Calculated properties

Q: What does r²SCAN give for Va_O⁰ in tetragonal MoBaO4 (O-rich)?
A: The defect formation enthalpy ΔH_f is 5.27 eV.

Q: What does r2SCAN+rVV10 give for Na2Sn3ON2 in Cm?
A: The cell volume per atom is 19.4 A^3/atom.

Task: estimate the r2SCAN+rVV10 result for Al5Ag3S9 in C2.
Answer: mass per unit volume 3.46 g/cc, energy above the convex hull of competing phases 58 meV atom⁻¹ and cohesive energy E_c 4.24 eV per atom

Q: What does r²SCAN give for an IrGe2(331) slab in Fm-3m?
A: The surface energy per unit area is 1.03 J/m².